Calculated properties

We ran PBE on the (112̄0) surface plane of ScNaSTe (space group R3m) (6.0 Å thin film) and found that its electron affinity is 3.7 eV.

We ran HSE06@PBE on a sheet of alpha-SnS (space group Pnma) (5 layers) and found that its electron affinity is 3.3 eV. As measured, SnS (Pnma) has an electron affinity of 3.65 eV (single crystal, 300 K, XPS and IPES).

We ran r2SCAN on the (112̄0) surface plane of LaLi₃CSe (space group P3m1) (10.1 Å thin film) and found that its electron affinity is 1.7 eV.

When a sheet of WTe2 is calculated with HSEsol, the electron affinity is 3.4 eV.